DFT results

With r²SCAN, we obtain for Ba2BiNbO6 (R-3) a V/N of 15.8 Å^3/atom.
Calculations on tetragonal NaBaN (P4/nmm, no. 129) with r²SCAN yield a magnetic moment of 0.00 μB per atom.